Calculated properties

IrGe₄ [P3₁21] / SevenNet-0 (machine-learned potential) / formation energy per atom: -0.2 eV atom⁻¹
ZrMoCN [R3m] / PET-MAD-S 1.6 (machine-learned potential) / formation energy per atom: -0.9 eV atom⁻¹
CoPdPt₆Ni₆ [Cm] / PBEsol / formation energy per atom: 0.0 eV atom⁻¹
ThRhP [F4̄3m] / PBEsol / formation energy per atom: -1.0 eV atom⁻¹
CoPdAu₂In [P3m1] / HSE06 / formation energy per atom: -0.2 eV atom⁻¹
RuCo₃ [P6̄m2] / PBEsol / formation energy per atom: 0.1 eV atom⁻¹
BaLi₄Y₄ [I4/mmm] / MS1 (remark: doubtful: it includes the strain energy of another functional's geometry) / formation energy per atom: 0.3 eV atom⁻¹
Sn2PSe2 [R-3m] / r2SCAN+D3(BJ) (remark: doubtful: it includes the strain energy of another functional's geometry) / formation energy per atom: -0.3 eV atom⁻¹
ordered Cd₀.₅Hg₀.₅S₀.₅Se₀.₅ [Pmm2] / r²SCAN (remark: doubtful: it includes the strain energy of another functional's geometry) / formation energy per atom: -0.5 eV atom⁻¹
BaTi₂TlO₆ [Cm] / MS-PBEl (remark: doubtful: it includes the strain energy of another functional's geometry) / formation energy per atom: -2.4 eV atom⁻¹
HgPb2ZnSeTe3 [Pmm2] / HSE06 / formation energy per atom: -0.3 eV atom⁻¹
IrBO3 [R-3c] / TM / formation energy per atom: -1.4 eV atom⁻¹